Calculated properties

Calculations on Cd4Te3Se (P-43m) with SCAN (remark: doubtful: it includes the strain energy of another functional's geometry) yield a mixing enthalpy with respect to F-43m CdTe and F-43m CdSe of 11.63 meV per atom.